Relaxed structures from a DFT study of an O vacancy near the interface of GeO2 on Ge(001)

They can include metastable forms and reference structures, such as a clean host or a free molecule. Learned potentials proposed many of the starting structures, and made any amorphous part.

A periodic cell (Ge124H6O62, charge -1, net moment 1 μB), relaxed in HSE06:
192
Lattice="11.3532 0 0 0 11.3532 0 0.4811 -0.3806 28.5721" pbc="T T T"
H 4.308 9.289 0.059
O 4.982 4.834 0.155
O 5.909 0.347 0.525
O 8.574 8.253 0.804
O 3.139 2.812 0.87
H 11.151 5.404 1.01
Ge 7.208 1.294 1.28
Ge 2.03 7.392 1.273
Ge 9.77 9.475 1.319
Ge 1.942 1.642 1.474
Ge 4.267 4.01 1.539
Ge 10.168 4.346 1.513
Ge 3.836 9.155 1.49
Ge 7.422 7.12 1.589
Ge 0.19 8.362 2.642
Ge 3.02 11.156 2.719
Ge 8.609 11.177 2.669
Ge 0.154 2.748 2.772
Ge 5.9 2.723 2.801
Ge 2.934 5.619 2.767
Ge 5.721 8.343 2.843
Ge 8.7 5.589 2.979
Ge 10.06 1.253 4.106
Ge 4.467 1.23 4.161
Ge 1.532 4.189 4.207
Ge 10.183 7.024 4.243
Ge 1.499 9.846 4.151
Ge 7.172 9.843 4.169
Ge 7.242 4.134 4.278
Ge 4.391 6.899 4.278
Ge 3.004 2.709 5.536
Ge 8.688 2.68 5.599
Ge 2.947 8.406 5.583
Ge 8.66 8.44 5.565
Ge 0.099 11.233 5.595
Ge 5.805 5.514 5.692
Ge 0.169 5.576 5.683
Ge 5.836 11.236 5.662
Ge 1.554 1.314 6.972
Ge 10.079 4.127 7.034
Ge 7.257 7 7.002
Ge 4.383 9.806 7.024
Ge 10.047 9.83 7.047
Ge 7.265 1.3 7.059
Ge 4.383 4.088 7.064
Ge 1.584 6.994 7.074
Ge 2.962 -0.104 8.407
Ge 0.162 2.719 8.438
Ge 8.653 5.571 8.421
Ge 5.826 8.395 8.435
Ge 8.658 -0.111 8.494
Ge 5.829 2.701 8.472
Ge 2.992 5.551 8.478
Ge 11.48 8.402 8.456
Ge 1.571 9.825 9.845
Ge 4.373 1.29 9.86
Ge 10.102 1.315 9.884
Ge 1.56 4.129 9.889
Ge 7.241 4.17 9.852
Ge 4.43 6.976 9.882
Ge 10.058 6.971 9.872
Ge 7.218 9.815 9.889
Ge 5.757 -0.134 11.285
Ge 11.527 -0.126 11.278
Ge 2.993 2.718 11.311
Ge 8.682 2.782 11.259
Ge 5.824 5.546 11.309
Ge 11.489 5.561 11.286
Ge 3.006 8.425 11.271
Ge 8.64 8.389 11.3
Ge 7.172 1.384 12.579
Ge 1.6 1.255 12.725
Ge 10.091 4.162 12.745
Ge 1.588 6.993 12.66
Ge 7.214 6.976 12.734
Ge 10.106 9.81 12.683
Ge 4.391 4.155 12.753
Ge 4.371 9.819 12.785
Ge 8.602 -0.037 13.894
Ge 5.816 2.719 14.143
Ge 11.547 2.687 14.097
Ge 2.974 5.616 14.144
Ge 11.571 8.392 14.113
Ge 8.661 5.604 14.152
Ge 5.763 8.354 14.183
Ge 2.965 -0.127 14.269
Ge 7.291 9.872 15.334
Ge 10.02 1.263 15.38
Ge 1.601 4.118 15.518
Ge 7.182 4.218 15.537
Ge 10.161 6.991 15.543
Ge 4.476 1.261 15.649
Ge 4.322 6.991 15.713
Ge 1.536 9.766 15.721
Ge 9.158 8.964 16.591
Ge 8.853 2.922 16.731
Ge 10.89 10.798 16.725
Ge 5.97 -0.223 16.911
Ge 3.311 3.029 16.941
Ge 11.302 5.279 16.88
Ge 5.726 5.492 17.133
O 9.993 4.155 17.232
Ge 2.944 8.408 17.288
O 4.542 4.181 17.434
H 6.865 0.653 17.788
H 0.499 5.62 18.246
O 8.389 8.729 18.177
O 10.932 0.23 18.333
O 8.327 2.265 18.298
Ge 4.662 9.757 18.449
O 2.579 2.582 18.49
O 2.054 7.399 18.53
O 3.92 -0.231 19.307
O 10.641 7.528 19.359
O 5.531 8.815 19.642
O 1.14 9.694 19.619
Ge 9.182 8.466 19.716
Ge 8.366 3.075 19.834
O 6.987 4.175 19.806
Ge 6.383 7.21 19.763
Ge 0.941 7.97 19.768
Ge 11.184 10.82 19.872
Ge 2.831 3.102 20.135
O 9.927 3.8 20.054
O 4.112 4.287 20.29
O 9.756 9.966 20.418
O 7.95 7.665 20.6
O 1.378 3.896 20.664
Ge 4.054 0.262 20.961
O 0.378 0.657 20.989
Ge 5.699 4.485 20.978
O 3.126 1.719 21.141
O 8.133 1.927 21.124
O 5.731 0.602 21.335
Ge 11.121 3.852 21.318
O 1.212 7.544 21.438
O 5.896 6.161 21.465
O 3.49 10.365 22.014
Ge 6.697 1.82 22.105
O 10.866 5.37 22.086
O 5.946 3.382 22.29
O 5.566 8.442 22.429
O 10.803 2.671 22.55
Ge 11.386 1.036 22.655
Ge 11.715 6.722 22.744
O 10.23 -0.101 23.238
Ge 4.419 9.489 23.212
Ge 6.011 6.955 23.316
O 7.659 6.269 23.541
O 10.345 7.527 23.512
O 1.412 1.004 23.718
O 7.14 1.404 23.717
O 3.459 2.958 23.732
O 4.495 6.046 23.769
O 1.6 6.315 23.9
H 3.835 3.783 24.055
O 3.191 8.624 24.101
O 5.098 10.746 24.226
Ge 9.129 6.65 24.459
Ge 3.147 6.925 24.488
Ge 6.649 0.022 24.642
Ge 2.138 2.301 24.635
O 8 10.276 24.576
O 0.96 3.553 24.881
O 5.935 7.958 24.858
Ge 9.596 10.986 24.851
O 10.007 5.237 25.044
O 10.484 9.699 25.598
H 9.561 0.905 25.676
Ge 11.188 4.327 25.942
O 8.596 7.535 25.881
O 2.781 1.601 26.096
O 3.064 6.663 26.226
O 6.5 0.606 26.284
Ge 6.913 7.855 26.258
O 1.674 10.271 26.471
O 10.345 3.024 26.77
Ge 11.551 9.466 26.924
O 0.514 7.77 27.032
Ge 2.64 0.207 27.105
O 0.796 5.126 27.179
O 6.29 6.492 27.155
O 6.672 9.283 27.248
Ge 1.755 6.592 27.401
Ge 5.925 10.849 27.487
O 4.18 10.852 27.505
O 8.074 4.307 27.676
Ge 9.338 3.206 28.196
Ge 6.9 5.412 28.371
O 10.819 9.944 28.444
O 1.756 0.657 28.541
O 8.616 1.63 28.529

A periodic cell (Ge248H12O125, charge +2), relaxed in HSE06:
385
Lattice="11.3532 11.3532 0 -11.3532 11.3532 0 0.4811 -0.3806 28.5721" pbc="T T T"
H -7.029 9.326 0.068
H 4.297 9.326 0.066
O -6.367 16.226 0.117
O 5.008 16.192 0.135
O -5.538 11.914 0.558
O 5.77 11.914 0.573
O -2.761 8.237 0.809
O -8.2 14.187 0.833
O 3.156 14.18 0.845
O -2.794 19.604 0.784
H -0.199 5.431 1.027
H -0.2 16.801 1.027
Ge 2.007 7.437 1.311
Ge -4.146 12.712 1.323
Ge 7.183 12.72 1.315
Ge 2.033 18.788 1.308
Ge -1.596 20.832 1.304
Ge -1.581 9.468 1.351
Ge -1.175 4.365 1.532
Ge -7.486 9.178 1.503
Ge 3.841 9.179 1.504
Ge -9.374 13.002 1.453
Ge 1.962 13.012 1.454
Ge -7.084 15.391 1.506
Ge 4.268 15.386 1.522
Ge -1.173 15.736 1.541
Ge -3.912 18.479 1.642
Ge -3.895 7.118 1.655
Ge 8.592 11.193 2.645
Ge 0.166 2.741 2.748
Ge 0.18 8.38 2.7
Ge -8.3 11.177 2.73
Ge -2.754 11.19 2.667
Ge 3.031 11.179 2.727
Ge 0.184 19.745 2.661
Ge 2.924 5.631 2.755
Ge -5.454 14.137 2.826
Ge 0.162 14.106 2.757
Ge 5.891 14.132 2.839
Ge 2.932 16.989 2.765
Ge -5.614 8.357 2.864
Ge 5.721 8.36 2.856
Ge -2.622 5.587 3.028
Ge -2.632 16.955 3.023
Ge -1.288 12.612 4.093
Ge 10.061 12.608 4.083
Ge 1.532 4.186 4.192
Ge -9.843 9.875 4.151
Ge -4.17 9.858 4.182
Ge 1.509 9.873 4.166
Ge 7.176 9.863 4.166
Ge -6.864 12.605 4.17
Ge 4.477 12.599 4.169
Ge 1.535 15.545 4.196
Ge -4.105 4.156 4.313
Ge 4.385 6.907 4.274
Ge -1.151 7.02 4.288
Ge -4.108 15.515 4.31
Ge 4.398 18.259 4.279
Ge -1.152 18.395 4.266
Ge -8.345 14.072 5.536
Ge 3.005 14.07 5.537
Ge -2.653 2.678 5.6
Ge -2.688 8.444 5.582
Ge 2.951 8.415 5.59
Ge 0.098 11.249 5.604
Ge -2.653 14.037 5.601
Ge -2.693 19.806 5.568
Ge 2.951 19.767 5.581
Ge 0.096 22.601 5.593
Ge 0.191 5.564 5.702
Ge -5.505 11.247 5.673
Ge 5.841 11.244 5.667
Ge -5.553 16.893 5.707
Ge 0.185 16.929 5.687
Ge 5.808 16.887 5.712
Ge -1.264 4.12 7.038
Ge -4.089 7.006 7.017
Ge -6.962 9.809 7.02
Ge -1.298 9.836 7.05
Ge 4.39 9.81 7.024
Ge 10.049 9.839 7.04
Ge -9.798 12.676 6.965
Ge 1.559 12.676 6.971
Ge -1.26 15.48 7.032
Ge -4.095 18.369 7.007
Ge 1.597 6.994 7.08
Ge -4.071 12.655 7.061
Ge 7.275 12.654 7.056
Ge -6.97 15.449 7.062
Ge 4.384 15.444 7.058
Ge 1.596 18.347 7.071
Ge 0.163 2.711 8.446
Ge -2.693 5.564 8.428
Ge -5.524 8.395 8.443
Ge 5.831 8.404 8.446
Ge -8.395 11.247 8.396
Ge 2.965 11.251 8.405
Ge 0.17 14.07 8.446
Ge -2.696 16.924 8.41
Ge 0.125 19.752 8.44
Ge 2.996 5.55 8.488
Ge 0.132 8.4 8.458
Ge -2.685 11.24 8.504
Ge 8.662 11.241 8.496
Ge -5.521 14.055 8.462
Ge 5.831 14.054 8.462
Ge 2.998 16.898 8.477
Ge -4.117 4.162 9.845
Ge 1.576 9.825 9.839
Ge -6.976 12.637 9.838
Ge -4.106 15.518 9.835
Ge 1.566 21.17 9.824
Ge -1.249 1.305 9.885
Ge 1.559 4.125 9.889
Ge -6.92 6.964 9.874
Ge -1.286 6.968 9.873
Ge 4.436 6.974 9.88
Ge -4.12 9.803 9.889
Ge 7.223 9.82 9.895
Ge 4.379 12.643 9.85
Ge -1.235 12.657 9.889
Ge 1.573 15.475 9.89
Ge -1.291 18.319 9.856
Ge -2.683 2.766 11.249
Ge -8.361 8.406 11.246
Ge -2.667 14.128 11.245
Ge 2.985 2.692 11.296
Ge 0.133 5.545 11.295
Ge 5.832 5.534 11.295
Ge -2.702 8.377 11.315
Ge 3.012 8.425 11.268
Ge 8.649 8.382 11.293
Ge -5.601 11.203 11.263
Ge 0.187 11.214 11.292
Ge 5.764 11.232 11.287
Ge 11.522 11.202 11.269
Ge 3.007 14.06 11.317
Ge 0.138 16.907 11.27
Ge 5.827 16.891 11.306
Ge -4.155 12.693 12.541
Ge 1.588 6.995 12.646
Ge 7.181 12.727 12.595
Ge 1.574 18.336 12.64
Ge 1.597 1.226 12.704
Ge -1.287 4.145 12.733
Ge 4.402 4.123 12.717
Ge -4.137 6.957 12.733
Ge 7.222 6.956 12.714
Ge -6.993 9.795 12.743
Ge -1.223 9.787 12.696
Ge 10.111 9.785 12.684
Ge 1.619 12.595 12.73
Ge -1.246 15.498 12.725
Ge 4.37 9.83 12.773
Ge 4.404 15.497 12.752
Ge -2.74 11.295 13.895
Ge 8.604 11.284 13.901
Ge 0.166 2.649 14.052
Ge 2.951 5.558 14.108
Ge 0.232 8.36 14.143
Ge -5.574 13.972 14.088
Ge 0.219 14.042 14.094
Ge -2.667 16.952 14.124
Ge 2.948 16.952 14.115
Ge 0.203 19.709 14.115
Ge -2.698 5.586 14.164
Ge -5.597 8.353 14.153
Ge 5.795 8.371 14.15
Ge -8.409 11.169 14.234
Ge 5.839 14.072 14.158
Ge 2.99 11.227 14.292
Ge -4.063 9.846 15.317
Ge 7.307 9.843 15.365
Ge -1.273 12.575 15.36
Ge 10.026 12.582 15.373
Ge -4.024 15.371 15.415
Ge 1.546 4.085 15.467
Ge 1.601 15.476 15.53
Ge -1.197 6.955 15.557
Ge 4.242 7.093 15.641
Ge -6.889 12.516 15.616
Ge 7.237 15.52 15.579
Ge -1.203 18.319 15.563
Ge 4.245 18.384 15.645
Ge 1.557 9.758 15.735
Ge 4.494 12.632 15.661
Ge 1.511 21.093 15.707
Ge 5.508 5.193 16.458
Ge -2.199 8.94 16.568
Ge 9.131 8.902 16.664
Ge -0.462 10.754 16.73
Ge 10.877 10.766 16.735
Ge -2.433 2.87 16.787
Ge 3.186 2.88 16.841
Ge -2.395 14.178 16.796
Ge -0.039 5.255 16.888
Ge -5.355 11.101 16.906
Ge 6.021 11.164 16.906
Ge 3.32 14.398 16.949
Ge -0.049 16.624 16.906
Ge 5.631 16.828 16.902
O -1.291 4.092 17.306
O 4.454 4.091 17.267
O -1.365 15.502 17.277
Ge 2.896 19.752 17.306
Ge 2.931 8.405 17.369
O 4.502 15.597 17.512
H -4.497 11.998 17.799
H 6.914 11.994 17.829
H 0.589 5.613 18.217
O -4.981 6.431 18.207
O 8.348 8.545 18.246
O -2.92 8.817 18.188
O -0.517 11.521 18.344
O 11.018 11.586 18.31
O 8.47 13.498 18.345
H 0.48 16.995 18.273
O 2.475 2.465 18.396
Ge -6.691 9.726 18.413
Ge 4.685 9.807 18.432
O -2.974 13.592 18.358
O 2.554 13.834 18.442
O 2.117 7.375 18.62
O 1.991 18.795 18.576
O -7.387 11.11 19.273
O 3.947 11.169 19.279
O -0.674 7.463 19.366
O -5.856 8.743 19.632
O 1.127 9.681 19.573
O 6.849 15.309 19.604
O -4.436 15.617 19.553
O -0.738 18.868 19.572
Ge -2.132 8.407 19.681
O 5.551 8.917 19.736
Ge -4.98 7.243 19.758
Ge 0.956 7.963 19.808
Ge 8.329 14.385 19.831
Ge -3.05 14.535 19.817
Ge -2.181 19.841 19.772
O 1.1 21.072 19.784
Ge -0.205 10.777 19.881
Ge 11.15 10.873 19.881
Ge 0.941 19.344 19.873
Ge 2.688 3.03 20.03
O 3.986 4.207 20.036
O -1.585 3.95 20.139
Ge 2.696 14.36 20.095
O -1.573 15.378 20.149
O 9.662 10.06 20.344
O 3.948 15.548 20.258
O 1.265 3.88 20.536
O -3.386 7.508 20.461
O -1.568 9.853 20.494
O 1.226 15.151 20.546
Ge -5.787 15.896 20.639
Ge 5.59 15.794 20.733
Ge 6.257 7.825 20.829
O 5.547 6.263 20.946
O 7.986 7.813 20.876
Ge -7.323 11.641 20.919
Ge 4.057 11.646 20.936
O 0.255 0.773 20.961
O -5.659 6.161 20.964
O 0.36 11.987 20.96
O -8.357 13.033 21.075
O 3.012 13.002 21.146
O 8.111 13.295 21.174
O -3.33 13.466 21.156
Ge -0.298 3.921 21.307
O -5.694 12.135 21.303
Ge -0.312 15.222 21.344
O 5.695 12.039 21.378
O 1.24 7.638 21.496
O 1.301 18.858 21.505
O 3.638 10.213 21.861
O -7.792 10.305 21.916
O -0.438 5.457 22.072
Ge 6.651 13.298 22.123
Ge -4.794 13.388 22.098
O -5.498 14.996 22.098
O 5.931 14.883 22.181
O -0.399 16.691 22.235
O -0.627 13.983 22.515
Ge -0.013 1.123 22.648
O -0.558 2.772 22.58
O 5.778 8.322 22.558
O -5.645 8.448 22.586
Ge 0.065 12.393 22.63
Ge 0.426 6.76 22.786
Ge 0.478 18.049 22.826
Ge -6.885 9.548 23.193
Ge 4.474 9.54 23.206
O 10.176 11.352 23.239
O -1.018 11.216 23.26
O -0.883 7.568 23.645
O 1.494 12.4 23.624
O -0.882 18.883 23.61
O 1.384 1.024 23.682
O 3.469 2.916 23.707
O -3.622 6.444 23.688
O -4.44 13.034 23.746
O 3.482 14.364 23.707
O 1.742 6.282 23.844
Ge -5.201 7.213 23.767
O 7.043 12.929 23.763
O -3.609 17.705 23.752
Ge 6.165 7.045 23.916
O 1.751 17.648 23.947
O 4.688 6.116 23.994
O 4.71 17.545 23.99
O 3.351 8.592 24.092
O -8.075 8.67 24.116
O 5.181 10.801 24.12
O -6.265 10.878 24.135
H 3.992 15.048 24.15
H 4.03 3.535 24.18
O -3.371 10.506 24.46
Ge 2.155 2.263 24.64
Ge -2.103 6.714 24.609
Ge 3.187 6.915 24.576
O 8.024 10.415 24.625
Ge -4.75 11.554 24.617
Ge 2.179 13.667 24.613
Ge -2.051 18.072 24.644
Ge 3.236 18.344 24.584
Ge 6.676 11.508 24.675
Ge -1.762 11.124 24.844
O 1.021 3.546 24.94
Ge 9.647 11.084 24.888
O 0.941 14.86 24.871
O -1.284 5.237 25.066
O 6.089 8.26 25.142
O -5.248 8.271 25.166
O -1.287 16.619 25.201
H -1.761 12.45 25.578
O -0.803 21.124 25.558
O -1.029 9.827 25.729
H 9.647 12.344 25.731
Ge -0.12 4.315 25.99
Ge -0.076 15.654 26.023
O -2.6 19.037 26.001
O -2.607 7.574 26.05
O -8.53 12.878 26.065
O 2.849 12.945 26.051
O 3.092 6.696 26.292
O -4.851 12.04 26.288
O 6.437 12.041 26.308
O 3.129 18.117 26.311
O 1.619 10.343 26.383
Ge -4.235 8.007 26.544
Ge 7.128 8.039 26.545
O -9.612 10.182 26.492
O -0.986 3.026 26.802
O 0.547 7.808 26.84
O -0.951 14.375 26.834
Ge 0.179 9.504 26.91
Ge 0.222 20.792 26.906
O 0.494 19.078 26.952
Ge -8.649 11.489 27.092
Ge 2.652 11.556 27.066
O 0.816 5.163 27.207
O 6.441 6.587 27.201
O 0.946 16.447 27.2
O -4.967 6.622 27.294
Ge 1.726 6.655 27.442
O -7.094 10.764 27.403
O 4.184 10.762 27.378
Ge 1.784 17.985 27.448
O -4.399 9.463 27.487
O 6.883 9.471 27.483
Ge -5.364 10.939 27.53
Ge 5.909 10.95 27.555
O -3.248 4.357 27.663
O -3.258 15.674 27.676
Ge -2.014 3.235 28.218
Ge -1.997 14.581 28.235
Ge -4.413 5.42 28.441
Ge -4.411 16.768 28.422
O -0.53 21.263 28.413
O -0.411 9.891 28.506
O -9.519 11.954 28.528
O 1.806 12.002 28.516
O 8.585 13.024 28.541
O -2.716 13.006 28.563
